DFT results

Task: estimate the r2SCAN+U result for SrV4O9 (P4/n).
Answer: compliances at 0 K (S11 + S12) 5.26 1/TPa, compliances at 0 K (S13) -4.67 1/TPa and compliances at 0 K (S33) 36.6 1/TPa

Q: What does r²SCAN give for CuMg30AlO32 (P4/mmm) (at 600 K)?
A: The cubic forces at classical thermal displacements percent of harmonic is 17 and the four phonon percent of heat carrying phonons scattering is 12.